Calculated properties

Calculations on the H-transfer step from adsorbed CH3CHCHC to the Rh(100) surface, CH3CHCHC* → CH3CCHC* + H* with rev-vdW-DF2 yield a C-H distance in the transition state (breaking bond) of 1.51 Å, a magnitude of the transition state's imaginary frequency (rigid slab) of 756 cm-1, a net Bader charge on the adsorbate in the transition state of -0.35 e and a zero-point correction to the forward barrier of -0.15 eV.
Calculations on a Zn atom (bonded to 4 O; to 5 O without the defect; 3.23 Å from the defect) at interstitial H (charge -1; as a hydroxyl; nearest metals Zn at 2.4 Å, Zn at 2.7 Å, Zn at 2.7 Å, In at 2.8 Å and In at 2.9 Å) in In-Zn-O in the amorphous phase (In:Zn at. ratio 2:1) with HSE06 on r²SCAN geometries (remark: such values missed their lab check; a learned potential made the glass; it may ionize in a larger cell; metals trap two of the electrons, and in HSE06 such forms are almost never as stable as charge +1; includes a lasting rearrangement of the glass) yield a quadrupole coupling C_Q of ⁶⁷Zn of -17.2 MHz.
Calculations on an O vacancy near the nitrided SiO2/Si(110) interface (layer: amorphous SiO2, distance from interface 1: 3.4 Å, bonded atoms: 2 Si) with r2SCAN (remark: one site in one model; one charge is only metastable; the same calculation in HSE06 missed its lab check) yield a transition level above valence band of Si (+2/+1) of -0.28 eV, a transition level above valence band of Si (+2/0) of -1.03 eV and a transition level above valence band of Si (+1/0) of -1.78 eV.
Calculations on Pt(MeCp)Me3 adsorbed on fluorinated bixbyite Y2O3(111), with 3.1 bridging F per nm² (non-dissociative adsorption, θ = 0.52 nm⁻²) with rev-vdW-DF2//r²SCAN+rVV10 (remark: not checked against measurements) yield an adsorption energy (negative if bound) of -0.99 eV.
With r2SCAN, we obtain for a Zn atom (bonded to 4 O; 2.92 Å from the defect) at interstitial H (charge -1; as a hydroxyl; nearest metals Zn at 2.5 Å, Zn at 2.6 Å, Zn at 2.7 Å, Zn at 2.8 Å and Zn at 2.9 Å) in Ga-Zn-O in the amorphous phase (Ga:Zn at. ratio 1:5) (remark: not checked against measurements; a learned potential made the glass; metals trap two of the electrons, and in HSE06 such forms are almost never as stable as charge +1; includes a lasting rearrangement of the glass; without the cell's charged background, about 0.2 eV higher per unit of positive charge; with the core hole its sign may differ) an initial-state Zn 1s binding-energy shift (relative to its element's mean in the defect-free film) of -0.46 eV and an initial-state Zn 1s binding-energy shift (relative to the same atom without the defect) of -0.16 eV.
Calculations on a Ta atom (in C16H40N4Ta, which has no bond to the surface; bonded to 4 N) of reacted Ta(NtBu)(NEt2)3 (turned into C16H40N4Ta (with H from the slab, with no bond to the surface)) on β-Si3N4(0001) surface with 6.0 OH and 6.0 NH groups per nm² (at a coverage of 0.67/nm²) with HSE06 ΔSCF on r²SCAN+rVV10 geometries (remark: its lab check passed, but had no case like this; the surface is metastable, as it has a lower form; its calibration, in a metal, may not carry over; other products may be lower; less sure for a transition metal in a compound) yield a core-level Ta 4f7/2 binding energy (from the vacuum level of the adsorbate-free surface, calibrated to one measured line) of 30.06 eV.
With RPBE//r²SCAN+rVV10, we obtain for the reaction ZnEt2 → ZnEt* + Et* (dissociative adsorption) on W(110)-(2×1)-O surface (0.5 ML, threefold hollow sites) (surface supercell of 1.13 nm²) (remark: not checked against measurements) an adsorption energy before reaction (negative if bound) of 0.50 eV and a reaction energy (from the separated reactants to the product) of -0.38 eV.
Calculations on the initial intermediate in aqueous-phase Ga–As bond breaking by HF in the Ga(OH)2(H2O)–AsH2 cluster model of GaAs (4 further explicit waters, etchant at 1 mol/L, a path on which the metal first binds the new group; at this point: with the bond whole and a new group other than water on the metal) with ωB97M-V/SMD//B3LYP-D4 yield a Ga-As Wiberg bond order (bond to the leaving group) of 0.99, an intrinsic atomic orbital charge on the central Ga of 1.10 e, an intrinsic atomic orbital charge on the leaving As of -0.11 e and a Ga-F Wiberg bond order (new bond) of 0.52.
Calculations on the band of the O-H stretch of hydrogen-bonded OH bonded to two Zr (the lower in wavenumber of 2 such; one mode per cell) at the reacting site after the step O-H* + SiMe3(NMe2) → O-SiMe3* + HNMe2 on hydroxylated (001)-oriented monoclinic ZrO2 surface with 7.5 × 10¹⁴ bridging OH/cm² (simulation cell of 1.1 nm²) with r²SCAN+rVV10 (remark: not checked against measurements; the product may have lower forms) yield an infrared intensity (per cell, field normal to the surface) of 4.3 km/mol.
With PBE0-D3(BJ)/SMD//B3LYP-D4, we obtain for the aqueous cleavage of the Si-O bond of Si(OH)2F-OH by HF2⁻ with NH4⁺ (3 further explicit waters, etchant at 1 mol/L, its parts already together, associative path) (remark: this method missed its lab check) a Gibbs energy barrier at 25 °C (largest rise from the reactants or any minimum reached first) of 35.5 kJ/mol and a log10 of the Eyring rate per bond in s⁻¹ (25 °C, 1 mol/L of preassociated etchant) of 6.6.
Calculations on low-k OSG Si-C hydrolysis (aqueous, ethylenediamine-assisted, cluster model Si(OSiH3)2(OH)-CH3) (3 additional explicit H₂O, etchant at 1 mol L⁻¹, associative reaction path) with LC-ωPBE-D3(BJ)/SMD//B3LYP-D4 (remark: this method missed its lab check; the change with temperature is unreliable) yield a log10 of the Eyring rate per bond in s⁻¹ (80 °C, 1 mol/L of etchant) of -12.5.
Calculations on Ir(acac)3 adsorbed on Ir(211) precovered with 5.5 H per nm² (1.82 nm² cell, acac: acetylacetonate) with r²SCAN+rVV10//rev-vdW-DF2 (remark: the same calculation in rev-vdW-DF2 missed its lab check on clean surfaces) yield an adsorption energy (negative if bound) of -2.72 eV and a change in adsorption energy from the clean surface (positive if weaker) of 1.26 eV.